Task: estimate the PBEsol result for HgAlSbS (space group R3m).
Answer: formation enthalpy -0.27 eV per atom